{"formula": "amorphous InGaZnO4 (a-InGaZnO4)", "case": "O atom (bonded to 1 In, 1 Ga and 2 Zn; 3.33 Å from the defect) at interstitial H (charge -1; as H on metal; nearest metals Zn at 1.7 Å, Zn at 1.7 Å, In at 2.6 Å, Ga at 3.3 Å and Zn at 3.3 Å)", "xc": "r²SCAN", "remark": "not checked against measurements; a learned potential made the glass; usually not the lowest form at this charge; without the cell's charged background, about 0.2 eV higher per unit of positive charge; with the core hole its sign may differ", "initial-state O 1s core-level binding energy shift relative to the O average in the defect-free film [eV]": -0.07, "initial-state ΔBE(O 1s) vs. the same atom without the defect [eV]": 0.10}